Computed values

Formula & Symmetry & System & Functional & Remark & Result \\
\hline
Co11Pb4Si & Pm-3m & - & DFT (r2SCAN) & doubtful & atomic orbital magnetic moment (most magnetic element) 0.055 μ_B \\
CdZn3Te4 & Pmm2 & - & hybrid DFT (HSE06) & - & calculated largest Eg near the Fermi energy 1.944 eV; calculated E_gap (HOMO-LUMO) 1.944 eV \\
Cd3Hg3S4Te2 & P3m1 & neutral V(Hg) defect (site 3 of 3), 48 atoms per supercell & DFT (r2SCAN) & - & mean outward NN displacement Δr around the defect -0.312 angstrom; largest host-atom relaxation distance 0.384 angstrom \\
full-Heusler MnCu2In & - & (110) face, 4.3 Å slab & r²SCAN+rVV10 & - & surface energy σ 1.38 J m-2 \\
CuGa2AsTe2 & F222 & - & vdW-DF2 & - & atomic volume 30.2 Å^3/atom \\
YIrZn4 & F-43m & neutral V(Ir) defect, 24 atoms per supercell & BLYP & doubtful: the moment doesn't fit the electron count, so bands are partly filled on this k-mesh & calculated E_gap (HOMO-LUMO) 0.000 eV \\
VCrIrSi & F-43m & In(Si) defect, with 12.5% indium & DFT (r2SCAN) & - & unit cell dimension a 5.890 angstrom; average bond length at the dopant site (8 nearest neighbors) 2.640 angstrom; ΔV/V (per-atom volumes) 2.283 % \\
LiNi2IO6 & R3 & neutral Ni(I) defect, 40 atoms per supercell & hybrid DFT (HSE06) & - & calculated E_gap (HOMO-LUMO) 1.878 eV; total spin moment ms of the cell 3 μ_B; maximum local spin moment 1.738 μ_B \\
ZrFe4Si2 & P42/mnm & (001) surface, 9.2 Å film & MS-PBEl & - & DOS near EF (about ±0.2 eV) 0.712 states/eV per atom; spin polarization near EF -23.07 %; maximum local spin moment 2.726 μ_B \\
TaMoCo4Pt2 & Amm2 & Ir substituting for Co (site 2 of 2), 1 in 16 & DFT-PBEsol & - & unit cell dimension a 4.218 angstrom; b-axis length 5.386 angstrom; lattice parameter c 9.011 angstrom; average bond length at the dopant site (12 nearest neighbors) 2.646 angstrom; ΔV/V (per-atom volumes) 1.219 % \\
lithium tungstate(IV) & - & (100) face, 9.8 Å slab & r²SCAN+D3(BJ) & - & IP 5.93 eV \\
CoNi2Al2 & I4/mmm & - & DFT (LDA) & doubtful: it includes the strain energy of another functional's geometry & formation energy -0.56 eV atom⁻¹ \\
UNi4Zn & F-43m & - & HISS & - & DOS near EF (about ±0.4 eV) 0.624 states/eV per atom \\
cubic perovskite strontium ferrate(IV) & - & neutral V(Sr) defect, 35 atoms per supercell & DFT (r2SCAN) & - & mean outward NN displacement Δr around the defect 0.065 angstrom; largest host-atom relaxation distance 0.069 angstrom \\
Ba3AuAg3 & C2/m & (001) face, 15.9 Å slab & DFT-PBEsol & - & surface energy σ 0.52 J m-2 \\
IrGe2 & Fm-3m & neutral V(Ge) defect, Ge-rich case, periodic cell with 24 atoms & DFT (LDA) & doubtful: it includes the strain energy of another functional's geometry & formation enthalpy 1.93 eV \\